DFT results

Crystal, Space group, Theory, Highest linear electro-optical (Pockels) coefficient [pm/V], Largest EO figure of merit n³r [pm/V], Largest electro-optic n³r normalised to the permittivity along the field [pm/V]
Zn2SiSe4, No. 121, r²SCAN, 3.67, 55.9, 6.23
PtP2S6, No. 5, r²SCAN and r²SCAN+rVV10, 3.08, 97.1, 8.58
ZnMgTeSe, No. 160, r²SCAN and r²SCAN+rVV10, 2.40, 34.8, 4.14
BeMgSe2, No. 8, r²SCAN, 0.85, 9.33, 1.18
Ga2Cu2SeS3, No. 5, r²SCAN, 3.08, 68.5, 6.66
InYBa2S5, No. 36, r²SCAN and r²SCAN+rVV10, 1.85, 23.4, 1.89
alpha-LiNH2, I-4, r²SCAN, 0.83, 3.47, 0.58
ZnP2, No. 33, r²SCAN, 2.38, 66.1, 6.51
CaMgTi2O6, R3, r²SCAN, 1.31, 12.5, 0.76
In3ZnAsTe4, No. 1, r²SCAN and r²SCAN+rVV10, 6.31, 180, 14.5
Ba2OS, Pmn21, r²SCAN and r²SCAN+rVV10, 6.10, 54.0, 4.19
Se2S, No. 5, r²SCAN and r²SCAN+rVV10, 14.4, 257, 34.8
Al2Cu2TeS3, No. 5, r²SCAN, 1.45, 25.5, 2.84
Ba2Al2O5, Imma, r²SCAN, 0.00, 0.00, 0.00
Ga5AgSe4S4, No. 111, r²SCAN, 3.18, 50.1, 5.40
paraelectric SbSI, -, r²SCAN+rVV10, 0.00, 0.00, 0.00